First-principles data

amorphous multicomponent oxide with In, Ga and Zn cations in a mole ratio of 1:1:4, O atom (bonded to 2 In and 2 Zn; 3.87 Å from the defect) at interstitial H (charge -1; as H on metal; nearest metals In at 1.8 Å, In at 2.1 Å, Zn at 2.2 Å, Zn at 2.4 Å and Zn at 3.2 Å)
functional: r2SCAN
remark: not checked against measurements; a learned potential made the glass; usually not the lowest form at this charge; without the cell's charged background, about 0.2 eV higher per unit of positive charge; with the core hole its sign may differ
O 1s binding energy shift without final-state effects, relative to the O average in the defect-free film: -0.05 eV
ΔEB(O 1s, initial state) with respect to the same site in the defect-free cell: -0.07 eV